{"formula": "vacancy-compensated La-doped ZrO2 in the antipolar Pbca structure, 6.25% La on cation sites, 1.56% V_O on O sites", "case": "clamped to the polar phase's (001) plane at +3% biaxial strain, in its own lowest orientation, one quasi-random Zr30La2O63 cell", "xc": "r2SCAN+rVV10", "V/N_cation [Å3]": 35.32, "mean in-plane stress (tensile positive) [GPa]": 9.4}
{"formula": "Ba,Mo-codoped polar orthorhombic HfO2 (Pca2₁) with 3.12% Ba and 3.12% Mo on the cation sites", "case": "stress-free, one quasi-random Hf30BaMoO64 cell, uniform polarization reversal through the tetragonal structure", "xc": "r2SCAN+rVV10", "average volume per cation in the transition-state structure [Å3]": 34.05, "computed energy band gap (at the transition state) [eV]": 2.4}